Computed values

When perovskite SrZrO3 with 2 Gd substituting for Sr and 1 Sr vacancy per 8 formula units (min-energy config. found, stress = 0, SG Pm, axes apc ≤ bpc ≤ cpc) is calculated with LDA (remark: not checked against measurements; includes local shifts around the defects), the mean polar off-centring of zirconium along the a axis is 0.039 angstrom, the average polar displacement of Zr along b is 0.000 angstrom, the mean polar displacement Δ_Zr along c is 0.040 angstrom and the ionic polarization calculated from formal charges is 13.2 μC cm⁻².
We ran RPBE on a single W adatom at an A step (with a square microfacet) of Mg(0001) (remark: the same calculation in r2SCAN+rVV10 missed its lab check on metal adatoms; the adatom is metastable, as it's lower once it enters or rearranges the surface) and found that its atomic adsorption energy at the ascending step edge, relative to the free atom (negative if bound) is -3.116 eV.
When the C_N–P_Si center in sinoite (Si2N2O) (charge -1, spin 1/2, about C1 symmetry, nucleus: O with 2 Si at 1.60 to 1.62 Å, 3.87 Å from the atom with the most spin) is calculated with HSE06 (remark: this charge is never the stable one), the ¹⁷O hyperfine coupling (Axx + Ayy + Azz)/3 is -6.69 MHz, the A_dip(¹⁷O) (A∥ = A_iso + 2A_dip) is -0.58 MHz, the ¹⁷O quadrupole coupling constant is -5.22 MHz, the EFG asymmetry (Vxx − Vyy)/Vzz is 0.14, the atomic spin population (Voronoi partitioning) is 0.006 electrons and the s-orbital spin population in the atom's PAW sphere is 0.001 electrons.
When a Ga atom (neighbours O at 1.84, 1.86, 1.93, 2.08 and 2.09 Å; nearest metal Ga at 2.99 Å) in amorphous mixed oxide of indium, gallium and zinc in the atomic proportions 3:2:1 (sample 8, generated by quenching, no defect introduced) is calculated with HSE06 ΔSCF on r2SCAN geometries (remark: not checked against measurements; a learned potential made the glass), the Ga 2p BE shift vs. mean Ga BE of the defect-free film is -0.12 eV.
We ran r²SCAN on a Ga atom (bonded to 5 O; 3.88 Å from the defect) (the higher in coupling of 2 such) at an O vacancy (charge 0; the missing O was bonded to 3 Ga; nearest metals Ga at 1.4 Å, Ga at 1.6 Å, Ga at 2.8 Å, Ga at 3.2 Å and Ga at 3.4 Å) in amorphous In-Ga oxide (In:Ga = 1:5) (remark: such values missed their lab check; a learned potential made the glass) and found that its quadrupole interaction constant C_Q of the ⁷¹Ga nucleus is 15.3 MHz and its electric-field-gradient (EFG) asymmetry η is 0.87.
We ran HSE06 ΔSCF on r2SCAN+rVV10 geometries on a C atom (in C3H7O; bonded to H, O and 2 C) of reacted iPrOH (split into C3H7O (on Hf) and H (on O)) on clean (001) face of HfO2 in the monoclinic phase (adsorption density 0.95 nm⁻²) (remark: not checked against measurements; the surface is metastable, as it has a lower form; other products may be lower) and found that its C 1s BE shift referenced to C bonded to H, O and 2 C in gas-phase iPrOH is -0.46 eV.
We ran RPBE//rev-vdW-DF2 on SiH2Cl2(ads) → SiHCl2(ads) + H(ads) on Mo3Si(110) (Si termination, Br precoverage 7.4 nm⁻²) (cell cross-section 1.35 nm^2) (remark: not checked against measurements; an adsorbed state may be short-lived) and found that its ΔrE for separately adsorbed species is 1.87 eV.
When a free-standing (10-10) nanofilm (thickness 0.8 nm) of Pd2Al3 (space group P-3m1) (thickness 7 atomic layers, two Al-terminated surfaces, T = 300 K, I ∥ [0001]) is calculated with RPBE on rescaled r2SCAN geometries (remark: not checked against measurements), the G_ball/W (ΔEF = -0.2 eV) is 3.69 G₀/nm, the G_ball/W (ΔEF = -0.1 eV) is 3.53 G₀/nm, the G_ball/W (ΔEF = +0.1 eV) is 3.22 G₀/nm and the G_ball/W (ΔEF = +0.2 eV) is 3.19 G₀/nm.